{"compound": "Ni2Ir", "space_group": "I4/mmm", "method": "DFT (r2SCAN)", "electrons per atom (filled shells, Ni 3d)": 8.7, "band centre from the Fermi level (filled shells, Ni 3d) [eV]": -2.31, "electrons per atom (filled shells, Ir 5d)": 8.0, "band centre from the Fermi level (filled shells, Ir 5d) [eV]": -3.68}